Simulation summary

Q: What does r²SCAN+rVV10 give for a vanadium dopant on a Sc site (site 1 of 2) in Y$_{3}$ScO$_{6}$ [R$\bar{3}$, no. 148] (1 out of 4)?
A: The energy of substitution is 2.99 eV.

Task: estimate the HSE06 result for Cd$_\text{Zn}$ in Au$_{3}$Zn [P$\bar{6}$m2, no. 187] (1 out of 9) (remark: doubtful: it includes the strain energy of another functional's geometry).
Answer: energy of substitution 0.32 eV

Task: estimate the r2SCAN result for F$_\text{N}$ (site 6 of 6) in Hf$_{4}$Zr$_{3}$CN$_{6}$ [Cm, no. 8] (1 out of 18).
Answer: energy of substitution 0.52 eV

Q: What does r²SCAN-L give for P$_\text{S}$ (site 2 of 2) in MgCd$_{2}$S$_{3}$ [Immm, no. 71] (1 out of 15) (remark: doubtful: it includes the strain energy of another functional's geometry)?
A: The energy of substitution is 2.67 eV.